layer of atomic H on the Si-terminated NiSi2(111) surface, H coverage of 9.8 atoms/nm²
functional: rev-vdW-DF2
remark: this method missed its lab check on pure metals
mean adsorption energy per H atom (H taken from gaseous ½ H2, negative if exothermic): -0.18 eV

layer of atomic H on the Ir(111) surface, H coverage of 10.3 atoms/nm²
functional: rev-vdW-DF2
remark: this method missed its lab check on pure metals
mean adsorption energy per H atom (H taken from gaseous ½ H2, negative if exothermic): -0.40 eV

a layer of atomic H on the Co/Si-terminated CoSi(100) surface, 10.3 H atoms/nm²
functional: r²SCAN+rVV10 on rescaled rev-vdW-DF2 geometries
remark: the same calculation in rev-vdW-DF2 missed its lab check on pure metals; the slab may have a lower magnetic state; the clean slab may be magnetic; metastable, as a structure with two adatoms bonded lies lower
mean adsorption energy per H atom (H taken from gaseous ½ H2, negative if exothermic): -0.36 eV